Computed values

individual Mo ad-atom on Mo(110) whose topmost layer has one in four atoms replaced by Cu | r²SCAN+rVV10 (remark: the added element's arrangement is assumed) | distance to the nearest Mo atom (at its lowest site) 2.33 Å | height above the clean surface's outermost atom (at its lowest site) 1.79 Å | Bader charge (at its lowest site) -0.06 e | magnitude of its Hirshfeld spin moment (at its lowest site) 0.00 μB